With DD-RSH-CAM, we obtain for La replacing Ba in NaBa4Sb3O12 (space group Im-3m) (remark: further charges may be stable) a (+/0) donor level above the valence band of 5.06 eV and a (+/0) donor level below the conduction band of 0.00 eV.
Calculations on an O monovacancy in Li3NbO4 (trilithium niobate) (space group P2/c) (4g site at (0.26, 0.14, 0.02)) with DD-RSH-CAM yield a (2+/+) double donor level above the valence band of 4.81 eV and a (2+/+) double donor level below the conduction band of 2.23 eV.
With r2SCAN+rVV10 with HSE06 band edges, we obtain for Mo on Ta's site in Ta2PdS6 (space group C2/m) a (+/0) donor level above the valence band of 0.10 eV and a (+/0) donor level below the conduction band of 0.20 eV.
With HSE06, we obtain for a Cu interstitial defect in Si5O(PO4)6 (silicon oxide phosphate) (space group R-3) (remark: further charges may be stable) a (2+/+) double donor level above the valence band of 0.66 eV, a (2+/+) double donor level below the conduction band of 7.19 eV, a (+/−) transition level above the valence band of 5.31 eV and a (+/−) transition level below the conduction band of 2.54 eV.
With PBE0, we obtain for a pair made of N replacing O and Ga replacing Ge in tetragonal germanium oxide (remark: Ga_Ge–N_O(+3) has rearranged away from the named sites) a (3+/−) transition level above the valence band of 1.53 eV.
With DD-RSH-CAM, we obtain for a F self-interstitial in BaTe2F10 (space group C2/c) a (+/0) donor level above the valence band of 3.86 eV, a (+/0) donor level below the conduction band of 5.22 eV, a (0/−) acceptor level above the valence band of 4.22 eV and a (0/−) acceptor level below the conduction band of 4.85 eV.
With r²SCAN, we obtain for a pair made of C replacing O and C replacing O in m-hafnium dioxide (remark: C_O–C_O(+8) may not be converged; C_O–C_O(+6) may not be converged; the host may rearrange around C_O–C_O(+8); a level of C_O–C_O may be missing) a (8+/6+) transition level above the valence band of -0.41 eV.
Calculations on Mg on In's site in CdIn2GeAs4 (space group I-42m) with r2SCAN+rVV10 with HSE06 band edges yield a (0/−) acceptor level above the valence band of 0.02 eV and a (0/−) acceptor level below the conduction band of 0.45 eV.
Calculations on Al replacing Mg in MgHg2S3 (space group Imm2) with HSE06 yield a (+/0) donor level above the valence band of 1.53 eV and a (+/0) donor level below the conduction band of 0.01 eV.
With r2SCAN with HSE06 band edges, we obtain for N on S's site in Sr2Zn2O2SeS (space group P3m1) (remark: further charges may be stable) a (0/−) acceptor level above the valence band of 1.02 eV and a (0/−) acceptor level below the conduction band of 2.08 eV.
Calculations on an O self-interstitial in Sr4RhTaO8 (space group Cmmm) with r2SCAN with HSE06 band edges (remark: further charges may be stable) yield a (0/2−) transition level above the valence band of 1.59 eV and a (0/2−) transition level below the conduction band of 1.91 eV.
With r2SCAN with HSE06 band edges, we obtain for a N monovacancy in Sr2CrN3 (space group P-1) (lattice site 2i, frac. coords [0.4, 0.84, 0.91]) a (+/0) donor level above the valence band of 1.26 eV and a (+/0) donor level below the conduction band of 0.70 eV.